First-principles data

We ran r2SCAN meta-GGA on the W-B pair (W on Cu's site and interstitial B) in Cu (Fm-3m) (108-site supercell, 2.28 Å apart, sharing 3 host neighbours, B beside 6 Cu) and found that its change in relaxation volume upon pair formation is -0.4 Å^3, its maximum host-atom displacement is 0.42 Å, its Bader charge on W is 0.70 e, its minimum W-Cu distance is 2.60 Å, its distance of the tungsten atom from its nominal lattice position is 0.27 Å and its Bader charge on B is -0.36 e.